Calculated properties

An O dopant on a F site in Ag<sub>5</sub>LaF<sub>8</sub> (#119) was studied in the study of a defect in DD-RSH-CAM (with r²SCAN's lattice and size correction), where its DD-RSH-CAM donor transition level below the conduction band minimum equals 2.74 eV, its defect acceptor level above the VBM (DD-RSH-CAM) equals 3.52 eV and its distance of the deepest charge transition level from the closer band edge, calculated with DD-RSH-CAM equals 2.51 eV.
Within a hydrogen-like model (on r²SCAN+rVV10's band mass), interstitial Ag in Ag2CdSnTe3S (Cm) (remark: a hydrogen-like estimate) is found to have a DD-RSH-CAM donor transition level below the conduction band minimum of 0.01 eV and a distance of the deepest charge transition level from the closer band edge, calculated with DD-RSH-CAM of 0.01 eV.
Within the study of a defect in DD-RSH-CAM (with r²SCAN's lattice and size correction), Sr on Mg's site in Ca2MgO3 (P-3m1) is found to have a DD-RSH-CAM donor transition level below the conduction band minimum of 6.44 eV, a defect acceptor level above the VBM (DD-RSH-CAM) of 7.13 eV and a distance of the deepest charge transition level from the closer band edge, calculated with DD-RSH-CAM of 1.14 eV.
Interstitial F in Cd<sub>4</sub>HgS<sub>5</sub> (#160) was studied in the study of a defect in DD-RSH-CAM (with r²SCAN+rVV10's lattice and size correction), where its DD-RSH-CAM donor transition level below the conduction band minimum equals 1.30 eV, its defect acceptor level above the VBM (DD-RSH-CAM) equals 0.72 eV and its distance of the deepest charge transition level from the closer band edge, calculated with DD-RSH-CAM equals 0.72 eV.
Interstitial S in Ba<sub>2</sub>AsS<sub>3</sub>I (#62) was studied in the study of a defect in DD-RSH-CAM (with r²SCAN+rVV10's lattice and size correction), where its DD-RSH-CAM donor transition level below the conduction band minimum equals 3.30 eV, its defect acceptor level above the VBM (DD-RSH-CAM) equals 2.83 eV and its distance of the deepest charge transition level from the closer band edge, calculated with DD-RSH-CAM equals 1.30 eV.
Within the study of a defect in DD-RSH-CAM (with r²SCAN+rVV10's lattice and size correction), a vacant Hg site in CdHg<sub>2</sub>S<sub>3</sub> (#9) is found to have a DD-RSH-CAM donor transition level below the conduction band minimum of 0.40 eV.
Interstitial H in Ba<sub>2</sub>SiTe<sub>4</sub> (#11) was studied in the study of a defect in DD-RSH-CAM (with r²SCAN+rVV10's lattice and size correction), where its DD-RSH-CAM donor transition level below the conduction band minimum equals 1.03 eV, its defect acceptor level above the VBM (DD-RSH-CAM) equals 1.13 eV, its distance of the deepest charge transition level from the closer band edge, calculated with DD-RSH-CAM equals 1.03 eV and its formation energy of interstitial H⁺ with the Fermi level at the valence band maximum (DD-RSH-CAM, H<sub>2</sub> gas reference) equals 0.57 eV.
Within the study of a defect in DD-RSH-CAM (with r²SCAN's lattice and size correction), interstitial Li in α-ZnP<sub>2</sub> (#96) is found to have a DD-RSH-CAM donor transition level below the conduction band minimum of 0.20 eV and a distance of the deepest charge transition level from the closer band edge, calculated with DD-RSH-CAM of 0.20 eV.
A Li dopant on a Pb site in PbCs<sub>2</sub>O<sub>2</sub> (#2) was studied in the study of a defect in DD-RSH-CAM (with r²SCAN+rVV10's lattice and size correction), where its DD-RSH-CAM donor transition level below the conduction band minimum equals 2.79 eV, its defect acceptor level above the VBM (DD-RSH-CAM) equals 1.94 eV and its distance of the deepest charge transition level from the closer band edge, calculated with DD-RSH-CAM equals 1.74 eV.
Within the study of a defect in DD-RSH-CAM (with r²SCAN's lattice and size correction), a Pd dopant on a Bi site in MoBi<sub>2</sub>O<sub>6</sub> (#41) is found to have a DD-RSH-CAM donor transition level below the conduction band minimum of 2.89 eV, a defect acceptor level above the VBM (DD-RSH-CAM) of 1.29 eV and a distance of the deepest charge transition level from the closer band edge, calculated with DD-RSH-CAM of 1.29 eV.
Within the study of a defect in DD-RSH-CAM (with r²SCAN's lattice and size correction), interstitial Ni in 4H-SiC is found to have a DD-RSH-CAM donor transition level below the conduction band minimum of 1.65 eV.
Within the study of a defect in DD-RSH-CAM (with r²SCAN+rVV10's lattice and size correction), a Si dopant on an As site in alpha-As<sub>4</sub>S<sub>4</sub> is found to have a DD-RSH-CAM donor transition level below the conduction band minimum of 1.60 eV, a defect acceptor level above the VBM (DD-RSH-CAM) of 2.27 eV and a distance of the deepest charge transition level from the closer band edge, calculated with DD-RSH-CAM of 1.47 eV.